optPBE-vdW gives Au3RbTe2 (No. 164) (remark: doubtful: it relaxed to a cell whose proportions differ from the given one's by over 8%) a volume of 34.6 Å³ per atom. HSE06 predicts that AlAs4Ga2In (No. 25) (under biaxial strain of +1.6% in the (001) plane) has a calculated smallest direct gap of 1.179 eV, an energy relative to the unstrained cell of 4.136 meV/atom and a mean in-plane stress, positive in tension of 1.677 GPa. SOGGA11 gives HfTe (No. 109) a volume of 24.0 Å³ per atom. r2SCAN+SOC gives Ta4W2Ti3 (P-3m1) (on the lattice of Ta4W2Mo3) a density of states within about 0.2 eV of the Fermi level of 1.354 states/eV per atom. r2SCAN-L gives B20 AlPt a volume of 14.7 Å³ per atom. LDA predicts that Mg2PbGeBi4 (I-4) has a density of states within about 0.2 eV of the Fermi level of 0.111 states/eV per atom. mBEEF gives AsCdGaSe (No. 160) a volume of 25.9 Å³ per atom. TASK predicts that MnO4Pd (No. 2) has a net magnetic moment of 0.00 μB per atom. PET-OMAD-S (machine-learned potential) gives gamma-MoC (P-6m2) (+2% biaxial strain in the (10-10) plane) (remark: without LO-TO splitting) a highest zone-center phonon frequency of 555 cm⁻¹. r2SCAN predicts that AlCoIrNb (No. 216) has a density of states within about 0.2 eV of the Fermi level of 0.165 states/eV per atom, a mean Fermi velocity of 1.763 10⁵ m/s, a spin polarisation near the Fermi level of 96.24 % and a largest spin moment on one atom of 1.724 μB. PET-MAD-S 1.6 (machine-learned potential) predicts that Cd2Pb2S3Se (No. 166) has a bulk modulus of 64 GPa. SevenNet-0 (machine-learned potential) predicts that Mg2MoO5 (No. 63) has a volume of 12.4 Å³ per atom. PBEsol predicts that Pt3Si2 (No. 166) has a volume of 16.0 Å³ per atom. PBEsol predicts that AsIRa2 (No. 166) (uniaxial [11-20] strain of -3%, laterally clamped) (remark: doubtful) has a static dielectric constant of 13.4. PET-OMat-S (machine-learned potential) gives CuHf3 (No. 123) a lowest optical phonon at the zone centre (negative if imaginary) of 88.06 cm⁻¹. PBEsol predicts that C2Hf3N2Nb (No. 99) (remark: without LO-TO splitting) has a highest zone-center phonon frequency of 592 cm⁻¹. AM05 predicts that weberite-type La3TaO7 (Cmcm) (+1% uniaxial strain along [100]) has a calculated band gap of 3.48 eV. In experiments on unstrained La3TaO7 (orthorhombic weberite, Cmcm), the band gap is 4.6 eV. PBEsol0 gives BGaNP (No. 26) a calculated smallest direct gap of 2.149 eV. LDA+U predicts that GeO6Pt2 (No. 12) has a hole mass (harmonic mean over directions) of 1.877 m_e. HSE06 gives AlAs2Ga5P4 (No. 156) (ε_[11-20] = +2%, uniaxial) a mean transverse strain of -0.416 %. MEAM (force field) gives Ti3Pd5 (P4/mmm) (-1.6% biaxial strain in the (110) plane) (remark: without LO-TO splitting) a highest zone-center phonon frequency of 277 cm⁻¹. BEEF-vdW predicts that InNY3 (No. 221) (+2.25% biaxial (001) strain at constant perpendicular cell length) has a calculated band gap of 0.00 eV. PBEsol predicts that HgO8W2Zn3 (No. 1) (uniaxial [001] strain of +2.4%, laterally clamped) has a static dielectric constant of 21.0. MACE-MPA-0 (machine-learned potential) gives Si7C (Pm) a lowest optical phonon at the zone centre (negative if imaginary) of 110.6 cm⁻¹.